8-formula-unit perovskite SrTiO$_{3}$ cell containing 2 Y in place of Sr and 1 vacant Sr site, lowest arrangement found, stress-free, space group Pmm2, pseudocubic axes a ≤ b ≤ c; r2SCAN+rVV10 (remark: not checked against measurements; omits the quantum motion that keeps real SrTiO3 non-polar; includes local shifts around the defects); average Ti polar off-centering along a 0.000 Å; mean Ti polar displacement ⟨u$_{b}$⟩ 0.000 Å; mean polar displacement Δ_Ti along c 0.197 Å
rutile-type TiO$_{2}$ with 1 Al and 1 Ta substituted on the Ti sublattice per 8-formula-unit cell, lowest arrangement found, (101) film clamped to the lattice of MoO2, space group P1, the ideal rutile cell's axes; r2SCAN+rVV10 (remark: not checked against measurements; for one orientation of the dopants; undoped rutile TiO2 comes out much too soft; includes local shifts around the defects); average Ti polar off-centering along a 0.036 Å; mean Ti polar displacement ⟨u$_{b}$⟩ 0.004 Å; mean polar displacement Δ_Ti along c 0.017 Å